When N₂H₄* → NH₂NH* + H* on Ru(101̄5) with 1.2 2,4-dimethylpentadienyl ligands per nm² preadsorbed (1.69 nm² cell, dmpd: 2,4-dimethylpentadienyl) is calculated with harmonic transition-state theory on r2SCAN+rVV10//rev-vdW-DF2 (remark: the same calculation in rev-vdW-DF2 missed its lab check on clean surfaces' barriers), the decadic logarithm of the forward rate coefficient in s⁻¹ at 200 °C is 8.9, the decadic logarithm of the forward rate coefficient in s⁻¹ at 300 °C is 9.6, the decadic logarithm of the forward rate coefficient in s⁻¹ at 400 °C is 10.2 and the log10 of the backward rate constant in site⁻¹ s⁻¹ at 300 °C and unit coverages is 1.9.

We ran DD-RSH-CAM on a Be-on-Y substitution (Be_Y) in rhombohedral FOY and found that its nearest-neighbour Be–O distance, charge state +3 is 1.57 Å, its Be off-site displacement, q = +3 is 1.11 Å, its nearest-neighbour Be–O distance, charge state +2 is 1.54 Å, its Be off-site displacement, q = +2 is 1.13 Å, its nearest-neighbour Be–O distance, charge state +1 is 1.57 Å and its Be off-site displacement, q = +1 is 0.85 Å.

We ran DD-PBE0 on an O vacancy in amorphous Sn-Zn oxide (Sn:Zn = 2:1) (Fermi level at the conduction band minimum, against ½O2) (remark: a learned potential made the glass; not checked against measurements; some of its traps are shallow in r2SCAN, and may ionise in a larger cell) and found that its standard deviation of the formation energy over sites, charge state 0 is 0.54 eV.

We ran PBE0-D3(BJ)//ωB97X-D3(BJ) on the gas-phase dissociative electron attachment e⁻ + NbCl5(SMe2) → NbCl4(SMe2)⁻ + Cl (remark: not checked against measurements) and found that its thermodynamic threshold energy at 0 K is 0.55 eV.

We ran HSE06 on r2SCAN geometries on an O atom (bonded to 3 In and 1 Zn at 2.00 to 2.25 Å) in amorphous In-Zn oxide (In:Zn = 1:1) (defect-free, quenched sample 5) (remark: such values missed their lab check; a learned potential made the glass) and found that its oxygen-17 quadrupolar coupling C_Q is -2.89 MHz.

When Ba-doped antipolar orthorhombic Pbca HfO₂ with 6.25% Ba on the cation sites and 3.12% charge-compensating O vacancies on the O sites (in-plane lattice fixed to the polar phase's (001) plane at 0% biaxial strain, most stable orientation of this phase, one Hf₃₀Ba₂O₆₂ special quasirandom structure) is calculated with r2SCAN+rVV10, the CN_eff(Ba) is 7.1, the mean bond length at Ba sites is 2.629 Å, the CN_eff(Hf) is 6.5, the mean bond length at Hf sites is 2.128 Å, the CN_eff(O) is 3.2 and the mean bond length at O sites is 2.128 Å.

We ran transition-state theory on r2SCAN+rVV10 with PBEsol's prefactor on a single Bi adatom at a close-packed step of V(110) (remark: this method missed its lab check on barriers; the search for paths was incomplete; the adatom is metastable, as it's lower once it enters or rearranges the surface) and found that its jump rate per path parallel to the step at its foot, 25 °C is 500000 s⁻¹, its jump rate per path parallel to the step at its foot, 100 °C is 9.9e+06 s⁻¹, its jump rate per path parallel to the step at its foot, 250 °C is 3e+08 s⁻¹ and its jump rate per path parallel to the step at its foot, 400 °C is 2e+09 s⁻¹.

When the reaction Si-N + H2S → Si-SH + H-N of one molecule with one Si-N bond in Si₂N₂O in the amorphous state (cleavage of one typical 1.73 Å bond between the attacked Si (bonded to 1 O, 3 N) and N (bonded to 3 Si, at 108° and 111° to the cleaved bond)) is calculated with rev-vdW-DF2 on r2SCAN+rVV10 geometries (remark: barely checked against measurements; a learned potential made the glass; probably about 0.2 eV too low, to judge by coupled cluster on molecules; the attacked bond doesn't fully break), the E(TS) − E(free molecule) − E(empty glass) is 4.67 eV and the activation barrier ΔE‡ referenced to the molecule's most stable precursor state at the bond is 4.58 eV.

We ran PBEsol on substitutional Rh (Ta site) at the mixed-character 1/2⟨111⟩ dislocation with 71° between line and Burgers vector in Ta (Im3̄m, no. 229) (dislocation with b = 1/2⟨111⟩ lying along ⟨111⟩ in the (110) slip plane, defect–image distance 8.5 Å along the line) and found that its Rh nearest-neighbour distance in bulk is 2.81 Å and its Löwdin charge of Rh in the bulk is 0.25 e.

We ran CCSD(T)//ωB97X-D3(BJ) on the gas-phase dissociative electron attachment e⁻ + PMe2(SiMe3) → PMe2 + SiMe3⁻ (remark: not checked against measurements) and found that its thermodynamic threshold energy at 0 K is 2.18 eV.

When an O atom (neighbours Ga at 1.87 Å (which has 4 O), Ga at 1.88 Å (5 O), Zn at 1.96 Å (3 O)) in amorphous Ga-Zn mixed oxide with a molar Ga-to-Zn ratio of 2:1 (defect-free, melt-quenched sample 4, broadened by 1 eV, energy scale aligned to the experimental peak of ZnO) is calculated with LAK with a full core hole on r2SCAN geometries (remark: such values missed their lab check; a learned potential made the glass), the O K-edge absorption onset at a cross section of 0.25 Mb is 532.65 eV, the O K-edge XAS centroid (528–548 eV) is 538.55 eV, the O K-edge XAS peak position (1st of 3 peaks) is 534.2 eV, the O K-edge absorption peak energy (2nd of 3 peaks) is 538.0 eV and the position of the 3rd of 3 oxygen K-edge X-ray absorption peaks is 544.3 eV.

When a free-standing (1̄11) slab of monoclinic (P21/c) Hf₀.₅Zr₀.₅O₂ with 6 cation layers (Hf and Zr in alternate planes, bare, doped with 1 Y for Hf and 1 interstitial H per 44 Å² cell, dopants in the middle layers) is calculated with LDA on r2SCAN+rVV10 geometries (remark: not checked against measurements), the solution energy, taking up bixbyite Y₂O₃ and H₂O and giving off monoclinic HfO₂ is -0.230 eV per Y and the unsigned change in vacuum-level step relative to the undoped film is 0.17 eV.

When a pair made of the O self-interstitial and the O self-interstitial (Oᵢ–Oᵢ) in HfO₂ (Pca2₁, no. 29) (charge state +2, 3-fold coordinated O site, C1 symmetry) is calculated with HSE06 at r2SCAN's lattice, the bond length O-O (the 3rd shortest at the defect) is 1.439 Å, the O–O distance, 2nd shortest at the defect is 1.433 Å and the minimum O-O bond distance at the defect site is 1.430 Å.

We ran PBEsol ΔSCF on r2SCAN+rVV10 geometries on a C atom (in C7H15N2, which has no bond to the surface; bonded to N and 2 C; one of 2 alike) of reacted N,N'-dimethyl-2,4-pentanediimine (enamine) (turned into C7H15N2 (with H from the slab, with no bond to the surface)) on α-cristobalite SiO₂(101) surface with 4.9 single silanol groups per nm² (surface coverage 0.61 nm⁻²) (remark: not checked against measurements; other products may be lower) and found that its core-level C 1s binding-energy shift (relative to C bonded to N and 2 C in gaseous Hnacnac, a mean over 2 such atoms) is 1.31 eV.

When a pair made of a Ge-on-Si substitution and a Mg-on-Si substitution (Ge_Si–Mg_Si) in beta-N₄Si₃ (P6₃/m, no. 176) (charge -1, spin 1/2, about Cs symmetry, nucleus: Si with 4 N at 1.65 to 1.77 Å, 3.48 Å from the atom with the most spin, mean of 2 alike) is calculated with HSE06 (remark: the isotropic part lacks core polarization), the A_iso(²⁹Si) is 3.24 MHz and the ²⁹Si anisotropic hyperfine parameter b (with A∥ = a + 2b) is -0.44 MHz.

We ran RPBE//rev-vdW-DF2 on the formation of NH₂* and H* from NH₃* on the Al/Co-terminated CoAl(110) slab with Al(CH₃) preadsorbed at a surface density of 6.6 nm⁻² (A = 0.91 nm²) (remark: the layer rearranges into a higher form than its reference, and a lower one may exist) and found that its reverse barrier referenced to the products adsorbed separately is 1.11 eV, its saddle-point energy with respect to the gaseous reactant is 1.69 eV and its coverage-induced shift of the transition-state energy from its clean-surface value, both relative to the gas phase is 1.11 eV.